AlNi (Pm-3m, No. 221), Au diffusing by the vacancy mechanism, on Al's site, paired with a vacancy of Al, rich limits set by the pure elements or spontaneous vacancies, ignoring other compounds by PBEsol on r2SCAN geometries (remark: the same calculation in r2SCAN missed its lab check; diffusion in real samples may be far faster) → Ni-rich activation energy for diffusion via equilibrium vacancies 3.23 eV, Al-rich activation energy for diffusion via equilibrium vacancies 4.34 eV